formula & symmetry & system & functional & theoretical Eg [eV] & experiment \\
\hline
wurtzite-stannite Ag2ZnGeS4 & - & - & hybrid DFT (HSE06) & 1.89 & Ag2ZnGeS4 (tetragonal, I-42m): band gap 2.5 eV \\
rhombohedral Ag2GeTeO6 & R3 & - & hybrid DFT (HSE06) & 2.00 & - \\
Lu2Ge2O7 & C2/m & start: r²SCAN & GW (G₀W₀@r2SCAN) & 6.62 & - \\
PbAl2Ge2O8 & P-3 & - & hybrid DFT (HSE06) & 5.17 & - \\